Computed values

When the point defect Fe_In in cubic indium oxide (charge +2, spin 3/2, on the In site with 6 O at a mean 2.18 Å, about S6 symmetry, nucleus: In with 6 O at 2.10 to 2.33 Å, 3.33 Å from the atom with the most spin, mean of 6 alike) is calculated with PBEsol on HSE06 geometries (remark: the isotropic part lacks core polarization), the A_iso(¹¹⁵In) is 12.9 MHz and the ¹¹⁵In anisotropic HF coupling A_aniso (A∥ = A_iso + 2A_aniso) is 2.16 MHz.

When Al on Zn's site next to a vacancy of In in InGaZnO4 (space group P2/m) (Ga and Zn ordered in rows, charge -1, spin 1/2, on the In site with 6 O at a mean 2.19 Å, about Cs symmetry, nucleus: In with 6 O at 2.10 to 2.28 Å, 2.22 Å from the atom with the most spin, mean of 2 alike) is calculated with PBEsol on HSE06 geometries (remark: the isotropic part lacks core polarization), the A_iso(¹¹⁵In) is -85.6 MHz and the ¹¹⁵In anisotropic HF coupling A_aniso (A∥ = A_iso + 2A_aniso) is -1.71 MHz.

When the (In_Si–v_Si) defect complex in diamond cubic silicon (space group Fd-3m) (charge -2, spin 1/2, about C2h symmetry, nucleus: In with 6 Si at 2.81 to 2.83 Å, part of the defect, 2.83 Å from the atom with the most spin) is calculated with PBEsol on HSE06 geometries (remark: the isotropic part lacks core polarization), the A_iso(¹¹⁵In) is -157 MHz and the ¹¹⁵In anisotropic HF coupling A_aniso (A∥ = A_iso + 2A_aniso) is -1.12 MHz.